Computed values

When La3Bi7 [#65] is calculated with r2SCAN+rVV10, the interband ε2 (0.5 eV) is 92, the interband ε2 (0.75 eV) is 58, the interband ε2 (1 eV) is 42, the interband ε2 (1.25 eV) is 34, the interband ε2 (1.5 eV) is 27 and the interband ε2 (2 eV) is 22.
We ran r2SCAN on ScCoSn4 [#140] and found that its formation energy is -0.12 eV per atom.
We ran r2SCAN on La8Ag2Au [#12] and found that its states at the Fermi level per eV per atom of its element (La 5d) is 0.94, its states at the Fermi level per eV per atom of its element (La 4f) is 0.12, its states at the Fermi level per eV per atom of its element (Ag 4d) is 0.052 and its states at the Fermi level per eV per atom of its element (Au 5d) is 0.091.
We ran r2SCAN on Zr3AsN [#63] and found that its electrons per atom (filled shells, Zr 4d) is 2.9, its band centre from the Fermi level (filled shells, Zr 4d) is -2.59 eV, its electrons per atom (filled shells, As 4s) is 1.5, its band centre from the Fermi level (filled shells, As 4s) is -12.15 eV, its electrons per atom (filled shells, As 4p) is 3.7 and its band centre from the Fermi level (filled shells, As 4p) is -4.26 eV.